DFT results

amorphous Si3N4 film surface with NH2 and NH site densities of 4.3 and 4.3 nm⁻², respectively, MoO2Cl2 adsorbed on a full inhibitor layer of 1,2,4-triazole (bound by triazole + NH2* → C2H2N3* + NH3; 3.4 per nm²), simulation cell cross-section 1.16 nm² by transition-state theory on optB88-vdW//r²SCAN+rVV10 (remark: not checked against measurements; one patch of a glass that a learned potential made; the slab has a lower form; with estimated vibrations) -> Arrhenius activation energy of molecular desorption (400 °C) 1.28 eV, log10 of the rate constant of molecular desorption in s⁻¹ (250 °C) 5.4, log10 of the rate constant of molecular desorption in s⁻¹ (400 °C) 8.2, log10 of the rate constant of molecular desorption in s⁻¹ (550 °C) 9.9